Calculated properties

According to PBEsol ΔSCF on r²SCAN+rVV10 geometries, a surface Ru atom (bonded to 9 Ru, and to O of the adsorbate; 0.1 Å above the adsorbate-free surface's top heavy atom) beside intact adsorbed acetic acid on bare Ru(0001) (coverage 0.99 per nm²) has a core-level Ru 3d5/2 binding energy (from the Fermi level, calibrated to one measured line) of 279.89 eV and a core-level Ru 3d5/2 binding-energy shift (relative to the substrate's own line) of -0.10 eV.